DFT results

At the LDA level, cubic InNiSb(110) surface (F4̄3m) (10.9 Å film) shows an average DOS within approximately ±0.2 eV of the Fermi level of 0.402 states/eV per atom.
According to HSE12s, an isolated sheet of rhombohedral Sb₃Se₄ (R3̄m) (1 layer) (remark: doubtful) has a WF of 4.5 eV.
At the r2SCAN level, rhombohedral W₇Ni₆(101̄1) surface (R3̄m) (8.1 Å film) shows a ⟨dNN⟩ of 2.465 Å, a distance between the top and bottom atomic planes of the slab of 7.482 Å and a minimum interatomic distance of 2.286 Å.
According to r2SCAN, Zr substituting for Zn in stannite Cu2ZnSiTe4 (I-42m) (1 in 5) (remark: doubtful) has a theoretical highest occupied to lowest unoccupied eigenvalue gap of 0.163 eV.
At the PBEsol+DMFT level, MgFe2Pd9 (P4/mmm) shows a largest screened d-shell local moment in the paramagnetic phase of 2.974 μ_B and a maximum short-time (τ = 0) d-shell moment of 3.082 μ_B.
According to r2SCAN, Sc2Se2Te (Immm) has a conduction-band effective mass of 0.59 m_e.
At the r2SCAN level, rhombohedral Tl₃TeO₃F₃ (R3) shows a lattice constant a of 6.145 Å and a lattice parameter c of 17.55 Å.
At the PBEsol level, trigonal InGeGaTe₃(112̄0) surface (P3m1) (6.3 Å film) shows a conduction band minimum below the vacuum level of 4.4 eV.
At the r2SCAN level, I substituting for Se (site 4 of 6) in TeSe3O (P1) (1 in 18) shows a net spin magnetization integrated over the cell of 1 μ_B and a maximum local spin moment of 0.281 μ_B.
According to HISS, orthorhombic MgHg₂Te₃(100) surface (Cmc2₁) (6.9 Å film) has a conduction band minimum below the vacuum level of 3.5 eV.
At the r2SCAN-L level, tetragonal dimanganese boride (I4/mcm) shows an average DOS within approximately ±0.4 eV of the Fermi level of 0.989 states/eV per atom.
At the HSE06 level, rhombohedral barium cerate(112̄0) surface (9.4 Å film) shows a theoretical band gap Eg of 4.0 eV. In experiments on bulk BaCeO3 (Pnma), the optical gap is 3.1 eV (powder, onset of absorption edge, air-annealed, optical transmission).
At the N12-SX level, Re_Pt in 1T-platinum(IV) sulfide (1 in 9) shows a theoretical widest DOS gap near the Fermi level EF of 1.245 eV, a theoretical highest occupied to lowest unoccupied eigenvalue gap of 1.245 eV, a net spin magnetization integrated over the cell of 3 μ_B and a maximum local spin moment of 2.667 μ_B. In experiments on undoped PtS2 (P-3m1), the band gap is 0.95 eV (layer-type structure).
At the PBEsol level, rhombohedral Ir₂Co₅(112̄0) surface (R3̄m) (3.9 Å film) shows a theoretical band gap Eg of 0.0 eV.
At the DD-RSH-CAM level, SrCuF4 (I4/mcm) shows a theoretical highest occupied to lowest unoccupied eigenvalue gap of 11.10 eV and a maximum local spin moment of 0.919 μ_B.
At the PET-OMat-S+D3(BJ) (machine-learned potential) level, monoclinic Bi₅SbS₄Te₅ (Cm) shows a Hill-averaged shear modulus GH of 15.69 GPa, a polycrystalline Young's modulus (Hill) of 40.55 GPa and a Poisson's ratio (Hill) of 0.292.
According to r2SCAN, orthorhombic RbInPo (Cmcm) has a formation enthalpy of -0.7 eV per atom.
According to r2SCAN, monoclinic ScIn₂GaN₄(010) surface (Cm) (6.4 Å film) has an E_surf of 1.8 J/m².
According to HSE06, a neutral Pd vacancy (site 3 of 5) in ZrPd14Au (P4/mmm) (32-atom cell) has an average DOS within approximately ±0.4 eV of the Fermi level of 0.840 states/eV per atom.
According to r2SCAN, S_Cl (site 2 of 2) in rhombohedral rubidium chloride (R3m) (25% S) (remark: doubtful: differences from other cells or methods may come from unequal k-meshes, smearings or other settings) has a maximum local spin moment of 0.954 μ_B.
According to HSE06, hexagonal LaZnSi(112̄0) surface (P6₃/mmc) (6.3 Å film) has a WF of 3.6 eV.
At the r2SCAN level, Ir_Si (site 3 of 3) in cubic Fe₁₁Si₅ (Pm3̄m) (1 in 10) (remark: doubtful) shows a ΔE_sub of 0.5 eV.
According to HSE06, neutral Hᵢ in rhombohedral PtPd₃In₄ (R3̄m) (32-atom cell) has an average DOS within approximately ±0.4 eV of the Fermi level of 0.268 states/eV per atom.
According to MS1, an isolated sheet of orthorhombic NaH₃O₂ (Pbca) (2 layers) has a conduction-band effective mass of 0.71 m_e.